Calculated properties

amorphous InGaZnO4 of low density (5.53 g/cm³), O atom (bonded to 4 Zn at 1.96 to 2.01 Å), defect-free, quenched sample 6; r2SCAN with semicore states (remark: such values missed their lab check; a learned potential made the glass); ¹⁷O QCC (C_Q): 1.49 MHz